With mBEEF, we obtain for TaWS5 [C2/c] (at 3 GPa) a volume per atom of 20.7 A^3/atom.

Calculations on Nb3ReSn4W4 [Amm2] with r2SCAN yield a volume per atom of 19.4 A^3/atom.